[r²SCAN shifted to the HSE06 gap + spin-orbit coupling] rhombohedral CsKPb2Cl6 (#146): calculated blueshift of the absorption onset from the bandgap = 0.05 eV, photon energy hν at the 10 per micron onset of direct absorption = 3.50 eV, direct-transition absorption coefficient α(589 nm) = 0.00 per μm, theoretical maximum power conversion efficiency of a 0.5 μm thick solar cell from direct absorption = 12.2 %
[r²SCAN+rVV10 shifted to the HSE06 gap] tetragonal MgGa2SnAs4 (#121): calculated blueshift of the absorption onset from the bandgap = 0.07 eV, photon energy hν at the 10 per micron onset of direct absorption = 2.31 eV, direct-transition absorption coefficient α(589 nm) = 6.4 per μm, theoretical maximum power conversion efficiency of a 0.5 μm thick solar cell from direct absorption = 30.3 %
[r²SCAN shifted to the HSE06 gap + spin-orbit coupling] rhombohedral Pb4GeTeS4 (#160): calculated blueshift of the absorption onset from the bandgap = 0.05 eV, photon energy hν at the 10 per micron onset of direct absorption = 1.27 eV, direct-transition absorption coefficient α(589 nm) = 39 per μm, theoretical maximum power conversion efficiency of a 0.5 μm thick solar cell from direct absorption = 13.8 %
[r²SCAN+rVV10 shifted to the HSE06 gap] monoclinic Na2AgPaCl8 (#10): calculated blueshift of the absorption onset from the bandgap = 0.33 eV, photon energy hν at the 10 per micron onset of direct absorption = 3.57 eV, direct-transition absorption coefficient α(589 nm) = 0.025 per μm, theoretical maximum power conversion efficiency of a 0.5 μm thick solar cell from direct absorption = 11.1 %
[r²SCAN shifted to the HSE06 gap + spin-orbit coupling] tetragonal Ce2N2Te (#139): calculated blueshift of the absorption onset from the bandgap = 0.07 eV, photon energy hν at the 10 per micron onset of direct absorption = 1.61 eV, direct-transition absorption coefficient α(589 nm) = 25 per μm, theoretical maximum power conversion efficiency of a 0.5 μm thick solar cell from direct absorption = 30.9 %
[r²SCAN shifted to the HSE06 gap] ZnIrTaO6 (P42nm): calculated blueshift of the absorption onset from the bandgap = 0.06 eV, photon energy hν at the 10 per micron onset of direct absorption = 1.62 eV, direct-transition absorption coefficient α(589 nm) = 16 per μm, theoretical maximum power conversion efficiency of a 0.5 μm thick solar cell from direct absorption = 29.3 %
[r²SCAN+rVV10 shifted to the HSE06 gap] monoclinic K3Sm2ErTe6 (#12) (remark: 4f levels left out): calculated blueshift of the absorption onset from the bandgap = 0.91 eV, photon energy hν at the 10 per micron onset of direct absorption = 2.88 eV, direct-transition absorption coefficient α(589 nm) = 0.00 per μm, theoretical maximum power conversion efficiency of a 0.5 μm thick solar cell from direct absorption = 4.6 %
[r²SCAN+U+rVV10 shifted to the HSE06 gap] triclinic TlTiSn2Cl8 (#2): calculated blueshift of the absorption onset from the bandgap = 0.81 eV, photon energy hν at the 10 per micron onset of direct absorption = 4.34 eV, direct-transition absorption coefficient α(589 nm) = 0.00 per μm, theoretical maximum power conversion efficiency of a 0.5 μm thick solar cell from direct absorption = 3.0 %
[r²SCAN+U shifted to the HSE06 gap] Li3Ni2Co2O8 (P-1): calculated blueshift of the absorption onset from the bandgap = 0.43 eV, photon energy hν at the 10 per micron onset of direct absorption = 1.81 eV, direct-transition absorption coefficient α(589 nm) = 16 per μm, theoretical maximum power conversion efficiency of a 0.5 μm thick solar cell from direct absorption = 0.3 %
[r²SCAN+U+rVV10 shifted to the HSE06 gap] triclinic Rb2CuCoBr6 (#2): calculated blueshift of the absorption onset from the bandgap = 0.24 eV, photon energy hν at the 10 per micron onset of direct absorption = 1.88 eV, direct-transition absorption coefficient α(589 nm) = 17 per μm, theoretical maximum power conversion efficiency of a 0.5 μm thick solar cell from direct absorption = 23.2 %
[r²SCAN+rVV10 shifted to the HSE06 gap] hexagonal K3Bi (#185): calculated blueshift of the absorption onset from the bandgap = 0.09 eV, photon energy hν at the 10 per micron onset of direct absorption = 1.77 eV, direct-transition absorption coefficient α(589 nm) = 36 per μm, theoretical maximum power conversion efficiency of a 0.5 μm thick solar cell from direct absorption = 15.2 %
[r²SCAN+rVV10 shifted to the HSE06 gap] monoclinic ZnInGaTe2Se2 (#5): calculated blueshift of the absorption onset from the bandgap = 0.26 eV, photon energy hν at the 10 per micron onset of direct absorption = 2.75 eV, direct-transition absorption coefficient α(589 nm) = 1.7 per μm, theoretical maximum power conversion efficiency of a 0.5 μm thick solar cell from direct absorption = 21.4 %